Computed values

C₁₂H₁₀CoN₆O₆ (No. 14) by r2SCAN+rVV10 → electron mass 12° off the c-axis 1.6 m₀, me* (12° from a*) 3.3 m₀
Cu₃F₃O₄P (No. 146) by r²SCAN → effective mass of conduction electrons within the a–b plane 5.3 m₀, electron m* (∥ c) 7.2 m₀
Fe₂La₂O₇Sr (No. 107) by r2SCAN+U → effective mass of conduction electrons within the a–b plane 19 m₀, electron m* (∥ c) 16 m₀
AlInO₆W (No. 163) by r²SCAN → effective mass of conduction electrons within the a–b plane 1.4 m₀, electron m* (∥ c) 0.82 m₀